With r2SCAN+rVV10, we obtain for a freestanding (100)-oriented Hf0.5Zr0.5O2 thin film 8 cation layers thick, cut from the ferroelectric orthorhombic Pca2_1 phase (polar axis c, Hf and Zr in alternate planes, with 2 H2O taken up on each face per 26 Å² cell) (remark: not checked against measurements) a mean cation Bader charge Q_B in cation layer 7 from the positively polarised surface of 2.67 e and a mean cation Bader charge Q_B in cation layer 8 from the positively polarised surface of 2.66 e.
Calculations on a freestanding (011)-oriented ZrO2 thin film 8 cation layers thick, cut from the ferroelectric orthorhombic Pca2_1 phase (polar axis c, with 1 × (O replaced by NH) on each face per 38 Å² cell, faces named by its polarization as cut) with r2SCAN+rVV10 (remark: not checked against measurements; the film left that phase as it relaxed, and what it became depends on the search) yield a mean cation Bader charge Q_B in cation layer 7 from the positively polarised surface of 2.62 e and a mean cation Bader charge Q_B in cation layer 8 from the positively polarised surface of 2.59 e.
Calculations on a freestanding HfO2 membrane with (112) faces and 8 cation layers, derived from the tetragonal P42/nmc polymorph (indexed on a 3.6 × 3.6 × 5.2 Å cell, with 1 H2O taken up on each face per 36 Å² cell) with r2SCAN+rVV10 (remark: not checked against measurements; it may have no barrier to the lower form; sensitive to the arrangement of H; only metastable) yield an avg. cation Bader charge, cation layer no. 7 from higher-vacuum-level surface of 2.64 e and an avg. cation Bader charge, cation layer no. 8 from higher-vacuum-level surface of 2.63 e.